Simulation summary

According to PBE0-D3(BJ)//ωB97X-D3(BJ), the gas-phase dissociative electron attachment e⁻ + TiHCl → TiH⁻ + Cl (remark: not checked against measurements) has a thermochemical threshold energy at 0 K of 4.23 eV.
At the PBE0-D3(BJ)//ωB97X-D3(BJ) level, electron-impact ion-pair formation from gas-phase SbBr$_2$(NH$_2$) yielding SbBr$_2$⁺ and NH$_2$⁻ (remark: not checked against measurements) shows a thermochemical threshold energy at 0 K of 10.26 eV.
At the ωB97M-V//ωB97X-D3(BJ) level, the gas-phase electron-impact dissociative ionization e + MgClI → MgI⁺ + Cl + 2e (remark: not checked against measurements) shows a thermochemical threshold energy at 0 K of 12.13 eV.
At the CCSD(T)//ωB97X-D3(BJ) level, dissociative electron attachment to gas-phase Y(SH)$_3$ producing Y(SH)$_2$⁻ and SH (remark: not checked against measurements) shows a thermochemical threshold energy at 0 K of 2.47 eV.
At the r2SCAN-D4//ωB97X-D3(BJ) level, the formation of the GeCl(OH$_2$)⁺/Cl⁻ ion pair in electron collisions with free GeCl$_2$(OH$_2$) molecules (remark: not checked against measurements) shows a thermochemical threshold energy at 0 K of 7.15 eV.
At the r2SCAN-D4//ωB97X-D3(BJ) level, the dissociation of an isolated GeOBr$_2$ molecule into GeBr$_2$ and O⁻ upon capture of a free electron (remark: not checked against measurements) shows a thermochemical threshold energy at 0 K of 2.03 eV.
According to PBE0-D3(BJ)//ωB97X-D3(BJ), the formation of the CH$_2$F⁺/Cl⁻ ion pair in electron collisions with free CH$_2$FCl molecules (remark: not checked against measurements) has a thermochemical threshold energy at 0 K of 9.20 eV.
According to CCSD(T)//ωB97X-D3(BJ), the gas-phase dissociative ionization e⁻ + AlMe(OEt) → AlMe + OEt⁺ (rearranged) + 2 e⁻ (remark: not checked against measurements) has a thermochemical threshold energy at 0 K of 9.68 eV.
According to ωB97M-V//ωB97X-D3(BJ), the gas-phase dissociative ionization e⁻ + BMe(NEt2) → BMe + NEt2⁺ (rearranged) + 2 e⁻ (remark: not checked against measurements) has a thermochemical threshold energy at 0 K of 9.06 eV.
At the ωB97M-V//ωB97X-D3(BJ) level, the gas-phase dissociative ionization e⁻ + FeCl2 → FeCl⁺ + Cl + 2 e⁻ (remark: not checked against measurements) shows a thermochemical threshold energy at 0 K of 12.63 eV.
According to ωB97M-V//ωB97X-D3(BJ), the gas-phase dissociative electron attachment e⁻ + AlMe2(SiCl3) → AlMe2 + SiCl3⁻ (remark: not checked against measurements) has a thermochemical threshold energy at 0 K of 0.25 eV.
According to PBE0-D3(BJ)//ωB97X-D3(BJ), the gas-phase dissociative electron attachment e⁻ + SiEtCl2 → SiCl2 + C2H5⁻ (remark: not checked against measurements) has a thermochemical threshold energy at 0 K of 2.39 eV.